Simulation summary

[PET-MAD-S 1.6 (machine-learned potential)] La2Cu3CdSn4 in P-4m2: atomic volume = 23 Å³/atom
[PBEsol] orthorhombic Sr3Ga4 in Immm, no. 71: atomic volume = 28 Å³/atom
[r2SCAN+rVV10] orthorhombic FeSeO4 in Pmn21, no. 31 (remark: not the ground state): atomic volume = 12 Å³/atom
[r2SCAN] hexagonal Ga3Bi in P63/mmc, no. 194 (remark: doubtful: it relaxed to a cell whose proportions differ from the given one's by over 8%): atomic volume = 23 Å³/atom
[SevenNet-l3i5 (machine-learned potential)] orthorhombic MgLaNO in Pca21, no. 29: atomic volume = 16 Å³/atom
[WC] tetragonal HfZr3O8 in I-42m, no. 121: atomic volume = 11 Å³/atom
[r2SCAN] orthorhombic Mg4TiIn in Amm2, no. 38: atomic volume = 22 Å³/atom
[PET-OMat-S (machine-learned potential)] tetragonal Mg4ZnSe5 in I-4m2, no. 119: atomic volume = 26 Å³/atom
[SevenNet-l3i5 (machine-learned potential)] BaLa3TeS3 in Imma: atomic volume = 29 Å³/atom
[r2SCAN+D3(BJ)] monoclinic AlGa2PAs2 in C2/m, no. 12: atomic volume = 18 Å³/atom
[MEAM (force field)] trigonal NiAl5 in P-3m1, no. 164: atomic volume = 15 Å³/atom
[PBEsol] orthorhombic SiGe2 in C2221, no. 20: atomic volume = 20 Å³/atom